| formula | case | theory | remark | quadrupole coupling C_Q of ¹⁷O [MHz] | field-gradient asymmetry η |
|---|---|---|---|---|---|
| amorphous InGaZnO4 | O atom (bonded to 2 In, 1 Ga and 1 Zn; 2.96 Å from the defect) at an O vacancy (charge +2; the missing O was bonded to 3 In; nearest metals In at 2.1 Å, In at 2.2 Å, In at 2.2 Å, Zn at 3.0 Å and In at 3.2 Å) | r2SCAN | such values missed their lab check; a learned potential made the glass | 2.22 | 0.60 |